Computed values

BeRb2SnTe4 (Fddd) was studied in r2SCAN+rVV10, where its occupied Te 5s band center relative to the valence band maximum equals -10.32 eV, its Te 5p electron count per atom (filled states) equals 4.5 and its occupied Te 5p band center relative to the valence band maximum equals -1.76 eV.

Within DFT-r2SCAN, PtRhZn4 (C2/m) is found to have a closest Zn–Zn contact distance of 2.62 Å, a first-neighbor distance r(Rh–Zn) of 2.64 Å and a first-neighbor distance r(Pt–Zn) of 2.67 Å.

AuIn2Pd5 (Pbam) was studied in DFT-r2SCAN, where its ε_1 at 633 nm equals -13 and its ε_2 at 633 nm equals 29.

AuS2Ti (R-3m) was studied in DFT-r2SCAN, where its shear modulus μ equals 37.0 GPa, its tensile modulus equals 97.7 GPa, its Poisson's ratio equals 0.32, its mass per unit volume equals 6.80 g/cm3, its hydrostatic bulk modulus equals 77.8 GPa and its universal elastic anisotropy (A_U) equals 2.6.

Within DFT-HSE06, C3H6N8O3 (P2_1/c) is found to have a theoretical E_gap of 3.73 eV.

Within r2SCAN+U, Ba4CCaCu2O9 (Amm2) (remark: Its Cu is formally divalent, but has no moment here. Opposed spins weren't tried, and may lie lower and have a far wider gap, so this state and its values may be false) is found to have a first-neighbor distance r(C–O) of 1.29 Å, a first-neighbor distance r(Cu–O) of 1.81 Å, a first-neighbor distance r(Ca–O) of 2.20 Å and a first-neighbor distance r(Ba–O) of 2.77 Å.

Within DFT-r2SCAN, Ac6O12Tc (R-3) is found to have an E_above_hull of 28 meV/atom, a cohesive energy of 6.44 eV/atom, a mass per unit volume of 8.23 g/cm3 and a heat of formation with spin-orbit effects included of -3.204 eV/atom.

Within r2SCAN+rVV10, C12H22O4Pb (P-1) is found to have a single-crystal elastic constant C45 of -0.3 GPa, a single-crystal elastic constant C46 of -1.5 GPa and a single-crystal elastic constant C56 of -0.6 GPa.

Within DFT-r2SCAN, PdPt4 (Immm) is found to have a closest Pt–Pt contact distance of 2.76 Å and a closest Pd–Pd contact distance of 2.78 Å.

Within DFT-r2SCAN, B2F8Sr (C2/m) is found to have a B/G ratio of 3.10, a P-wave velocity V_P of 4.13 km s⁻¹, a transverse acoustic velocity of 1.96 km s⁻¹, an average acoustic velocity of 2.21 km s⁻¹, a Debye temp. of 288 K and a κ_L,min of 0.86 W/(m K).

Li6GeI8 (Fm-3m) was studied in r2SCAN with spin–orbit coupling, where its spin splitting of the valence band equals 0.00 meV, its k-linear spin-splitting coefficient of the valence band equals 0.00 eV Å, its spin splitting Δ_CB equals 0.00 meV and its conduction band spin splitting parameter α_c equals 0.00 eV Å.

Within r2SCAN+rVV10, C7H13EuN2O12 (P-1) is found to have a hole effective mass at 2 degrees from the crystallographic a direction of 22 mₑ.

Within r2SCAN+U, Cs2MnW3O12 (R-3m) is found to have a manganese site moment of 2.53 Bohr magnetons.

Within r2SCAN+rVV10, Na3PTe4 (I-43m) is found to have a mean Bader effective charge Q_B of Na of 0.85 e, a mean Bader effective charge Q_B of P of -0.23 e and a mean Bader effective charge Q_B of Te of -0.58 e.

Zr6NiTe2 (P-62m) was studied in DFT-r2SCAN, where its volume equals 21.3 Å³ per atom.

Within r2SCAN with spin–orbit coupling, CoIS (C2/m) is found to have a spin splitting of the valence band of 0.00 meV, a k-linear spin-splitting coefficient of the valence band of 0.00 eV Å, a spin splitting Δ_CB of 0.00 meV and a conduction band spin splitting parameter α_c of 0.00 eV Å.

Within DFT-r2SCAN, Y2ZnAl2 (P4/mbm) is found to have an electronic density of states at the Fermi level N(E_F) of 0.37 per eV per atom.

Within DFT-HSE06, Cs4Ga2S5 (P-1) is found to have a theoretical minimum direct band gap of 3.92 eV and a theoretical E_g (with SOC) of 3.92 eV.

AlF6NaNi (P4_2nm) was studied in r2SCAN+U, where its magnitude of the Ni quadrupole coupling constant equals 2.58 MHz, its highest nuclear quadrupole resonance frequency of nickel equals 1.34 MHz, its V_zz at the Al nucleus equals -0.28 ×10²¹ V/m², its quadrupole asymmetry parameter for aluminum equals 0.78, its magnitude of the Al quadrupole coupling constant equals 1.00 MHz and its highest nuclear quadrupole resonance frequency of aluminum equals 0.275 MHz.

Within DFT-r2SCAN, Al6NiPd5 (Immm) is found to have an average volume of nickel atoms by Bader partitioning of 17.7 Å3, an average volume of palladium atoms by Bader partitioning of 21.7 Å3 and an average volume of aluminum atoms by Bader partitioning of 6.6 Å3.

Within DFT-r2SCAN, Y2CrN3 (Immm) is found to have an electronic density of states at the Fermi level N(E_F) of 0.17 per eV per atom.

Within DFT-r2SCAN, Sr2MgGa3Al4 (P-4m2) is found to have an average interband ε₂ between 800 and 2500 nm of 28.

Within r2SCAN+U+rVV10, Mn2O6Pd (C2/m) is found to have a conduction-band effective mass along b of 1.1 mₑ, an electron effective mass at 3° from the normal to the ab plane of 1.5 mₑ and a conduction-band effective mass at 3° from the a axis of 8.9 mₑ.

CaO (P6_3/mmc) was studied in DFT-r2SCAN, where its single-crystal elastic constant C11 equals 217 GPa, its single-crystal elastic constant C12 equals 67.1 GPa, its single-crystal elastic constant C13 equals 53.3 GPa, its single-crystal elastic constant C33 equals 256 GPa and its single-crystal elastic constant C44 equals 58.0 GPa.